Calculations on an O atom (bonded to 2 In and 2 Ga; 2.57 Å from the defect) at interstitial H (charge -1; as a hydroxyl; nearest metals Ga at 2.3 Å, In at 2.7 Å, In at 2.8 Å, In at 3.1 Å and Ga at 3.2 Å) in non-crystalline In–Ga–Zn oxide with [In]:[Ga]:[Zn] = 2:3:1 with HSE06 on r2SCAN geometries (remark: such values missed their lab check; a learned potential made the glass; it may ionize in a larger cell; metals trap two of the electrons, and in HSE06 such forms are almost never as stable as charge +1) yield a ¹⁷O C_Q of -3.68 MHz.
With LAK on r2SCAN geometries, we obtain for an O atom (bonded to 1 In and 2 Ga; 3.20 Å from the defect) at an O vacancy (charge +2; the missing O was bonded to 3 Ga; nearest metals Ga at 2.4 Å, Ga at 2.8 Å, Ga at 2.9 Å, Ga at 3.2 Å and Ga at 3.3 Å) in amorphous In-Ga-Zn oxide (In:Ga:Zn = 1:4:1) (remark: such values missed their lab check; a learned potential made the glass; includes a lasting rearrangement of the glass) a ¹⁷O C_Q of 4.89 MHz.
Calculations on an O atom (bonded to 2 In and 2 Zn; 3.23 Å from the defect) at an O vacancy holding one H (charge -1; as H on metal; the missing O was bonded to 2 In, 1 Ga and 1 Zn; nearest metals Ga at 1.6 Å, In at 2.1 Å, In at 2.2 Å, Zn at 2.9 Å and Zn at 3.0 Å) in amorphous In-Ga-Zn oxide (In:Ga:Zn = 3:2:1) with HSE06 on r2SCAN geometries (remark: such values missed their lab check; a learned potential made the glass; it may ionize in a larger cell; metals trap two of the electrons, and in HSE06 such forms are almost never as stable as charge +1) yield a ¹⁷O C_Q of 2.77 MHz.
Calculations on an O atom (bonded to 1 In and 3 Zn at 1.94 to 2.10 Å) (the higher in coupling of 2 such) in a-In-Zn-O (cation ratio In:Zn = 1:2) (pristine, quenched model 4) with HSE06 on r2SCAN geometries (remark: such values missed their lab check; a learned potential made the glass) yield a ¹⁷O C_Q of -1.46 MHz.
With DFT (r2SCAN), we obtain for an O atom (bonded to 2 Ga and 1 Zn; 2.88 Å from the defect) at an O vacancy holding one H (charge +1; as H on metal; the missing O was bonded to 1 Ga and 3 Zn; nearest metals Ga at 1.9 Å, Zn at 2.1 Å, Zn at 2.7 Å, Ga at 2.8 Å and Zn at 3.1 Å) in a-Ga-Zn-O (cation ratio Ga:Zn = 1:1) (remark: such values missed their lab check; a learned potential made the glass) a ¹⁷O C_Q of 5.78 MHz and a quadrupole asymmetry parameter η of 0.62.
Calculations on an O atom (bonded to 3 Ga; 2.87 Å from the defect) at an O vacancy holding one H (charge -1; as H on metal; the missing O was bonded to 1 In and 2 Ga; nearest metals Ga at 1.8 Å, In at 2.1 Å, Ga at 2.1 Å, Ga at 3.4 Å and Ga at 3.6 Å) in amorphous In-Ga oxide (In:Ga = 1:5) with DFT (r2SCAN) (remark: such values missed their lab check; a learned potential made the glass; metals trap two of the electrons, and in HSE06 such forms are almost never as stable as charge +1) yield a ¹⁷O C_Q of 5.59 MHz and a quadrupole asymmetry parameter η of 0.30.
With HSE06 on r2SCAN geometries, we obtain for an O atom (bonded to 3 Ga; 3.66 Å from the defect) at an O vacancy (charge 0; the missing O was bonded to 3 Ga; nearest metals Ga at 2.1 Å, Ga at 2.1 Å, Ga at 2.3 Å, Ga at 3.0 Å and Ga at 3.2 Å) in am-Ga2O3 (remark: such values missed their lab check; a learned potential made the glass) a ¹⁷O C_Q of 5.81 MHz.
Calculations on an O atom (bonded to 3 In and 1 Zn; 3.08 Å from the defect) at an O vacancy with one H 2.1 Å away (charge -1; as H on metal; the missing O was bonded to 1 In and 3 Zn; the metals nearest to the vacant site are Zn at 1.6 Å, Zn at 1.9 Å, In at 2.0 Å, Zn at 2.7 Å and Zn at 3.3 Å) in non-crystalline In–Ga–Zn oxide with [In]:[Ga]:[Zn] = 3:1:1 with HSE06 on r2SCAN geometries (remark: such values missed their lab check; a learned potential made the glass; it may ionize in a larger cell; metals trap two of the electrons, and in HSE06 such forms are almost never as stable as charge +1) yield a ¹⁷O C_Q of -2.32 MHz.
With DFT (r2SCAN), we obtain for an O atom (bonded to 3 In and 1 Ga; to 2 In and 1 Ga without the defect; 3.05 Å from the defect) at an O vacancy with one H 3.4 Å away (charge -1; as H on metal; the missing O was bonded to 3 In and 1 Ga; the metals nearest to the vacant site are In at 1.5 Å, In at 2.0 Å, Ga at 2.2 Å, In at 3.3 Å and Ga at 3.6 Å) in amorphous In-Ga oxide (In:Ga = 1:1) (remark: such values missed their lab check; a learned potential made the glass; metals trap two of the electrons, and in HSE06 such forms are almost never as stable as charge +1) a ¹⁷O C_Q of -2.09 MHz and a quadrupole asymmetry parameter η of 0.80.
With DFT (r2SCAN), we obtain for an O atom (bonded to 1 In, 1 Ga and 2 Zn at 1.98 to 2.28 Å) in amorphous In-Ga-Zn oxide (In:Ga:Zn = 2:1:3) (defect-free, quenched sample 6) (remark: such values missed their lab check; a learned potential made the glass) a ¹⁷O C_Q of 2.14 MHz and a quadrupole asymmetry parameter η of 0.44.
Calculations on an O atom (bonded to 2 Ga and 1 Zn; 2.66 Å from the defect) at an O vacancy holding two H (charge 0; as two H on metals; the missing O was bonded to 2 Ga and 1 Zn; nearest metals Ga at 1.7 Å, Ga at 1.9 Å, Zn at 2.0 Å, Zn at 3.0 Å and Ga at 3.1 Å) in amorphous Ga-Zn oxide (Ga:Zn = 2:1) with HSE06 on r2SCAN geometries (remark: such values missed their lab check; a learned potential made the glass) yield a ¹⁷O C_Q of 5.44 MHz.
With LAK on r2SCAN geometries, we obtain for an O atom (bonded to 3 In and 1 Ga; 3.26 Å from the defect) at interstitial H (charge +1; as a hydroxyl; nearest metals In at 2.4 Å, In at 2.6 Å, In at 2.6 Å, In at 2.8 Å and In at 2.9 Å) in a-In-Ga-O (cation ratio In:Ga = 3:1) (remark: such values missed their lab check; a learned potential made the glass) a ¹⁷O C_Q of -2.18 MHz.